Calculated properties

complex of BHBr2 with AlH2Br formed when BBr3 and AlH3 exchange ligands in the gas phase, singlet by ωB97X-D3(BJ) → B-Br distance (bond that the reaction breaks) 4.02 Å, B-Br Mayer bond order (bond that the reaction breaks) 0.00, Al-H distance (bond that the reaction breaks) 3.33 Å, Al-H Mayer bond order (bond that the reaction breaks) 0.00, B-H distance (bond that the reaction forms) 1.19 Å, B-H Mayer bond order (bond that the reaction forms) 0.99